Computed values

| Compound | System | Method | Remark | Segregation energy relative to a substitutional site in bulk RuAl (negative = favorable segregation) [eV] |
|---|---|---|---|---|
| Ge substituting for Ru at the Σ3 (111)[1-10] symmetric tilt grain boundary in CsCl-type RuAl | substituting for Ru 1.2 Å from the boundary plane, one solute atom per 0.62 nm² | r²SCAN | not checked against measurements | -0.93 |
| W replacing Al at the coincidence heterointerface of RuAl(110) and the Ti-terminated (111) face of TiN | substituting at the most open Al lattice site, areal density one solute per 1.64 nm², 13:21 cell matching, rotation angle 11.3°, TiN in-plane strains of 1.7% and -1.2% | r²SCAN | not checked against measurements; an idealized interface, with no sites tried inside the TiN | 0.58 |
| W occupying Ru sites at the coincidence-lattice interface of RuAl(110) against Ta-terminated TaN(0001) (WC structure) | solute on an Ru site 3.4 Å from the interface, one per 1.51 nm², 6:10 cell match, 24.7° rotation, TaN strain 1.6% and -0.5% | r²SCAN | not checked against measurements; an idealized interface, with no sites tried inside the TaN | 0.12 |